First-principles data

Compound; Space group; Case; Functional; Remark; Result
CuZr8(001); I4/mmm; 4.2 Å thick layer; DFT-r2SCAN; -; surface formation energy 1.38 J/m^2
TlSe-type InGaTe2; I4/mcm; Si substituting for Ga, 1 in 8; DFT (LDA); doubtful: it includes the strain energy of another functional's geometry; substitution energy 1.11 eV
GaCu2Y2(110); Cmmm; 7.7 Å thick layer; DFT-r2SCAN; -; surface formation energy 1.42 J/m^2
PdRb2F2Cl2; Pmm2; neutral native Cl interstitial, periodic cell with 28 atoms; optPBE-vdW; -; "total magnetic moment per cell 1 μ_B; largest local magnetic moment (spin contribution) 0.237 μ_B"